First-principles data

crystal, space group, system, theory, remark, vacuum work function [eV]
ordered Zr₀.₅Ti₀.₅Sb, "P2₁, no. 4", "(001) face, 11.0-Å-thick slab", LDA, -, 4.12
Y₆Sb₅Se, "C2/m, no. 12", "(010) face, 19.2-Å-thick slab", HSE03, -, 3.85
Zr₂Fe₃Si, "P6₃/mmc, no. 194", "(10-10) face, 8.5-Å-thick slab", r2SCAN, -, 3.87
Pd2NiTe6, C2/m, "(010) surface, 8.0 Å film", r2SCAN, -, 4.75
RhPt₂Cu₈, "C2/m, no. 12", "(100) face, 12.7-Å-thick slab", r2SCAN, -, 5.08
CaScTaIr₂, "I-4m2, no. 119", "(100) face, 4.3-Å-thick slab", r2SCAN, -, 3.33
PtAl₄Ge, -, "thin (101)-oriented layer, around 14 Å in thickness, indices relative to the ordered structure's axes, outermost Al exchanged for Tl", HSE06, -, 3.88
Au12Ge, Im-3, "(001) surface, 11.5 Å film", SOGGA, -, 4.98
Cu3In2, P-3m1, "(0001) surface, 5.4 Å film", r²SCAN+rVV10, doubtful, 4.35
Hf₃SSe₂Te₃, -, "neutral Va(S) in a sheet, 36-atom supercell", PBEsol, doubtful, 4.73
RhCo₂Ni₂Al₅, "P4/mmm, no. 123", "(110) face, 4.0-Å-thick slab", PBEsol, -, 4.79
Ba₂IrPdIn₄, "Amm2, no. 38", "(110) face, 9.8-Å-thick slab", HSE06, -, 3.23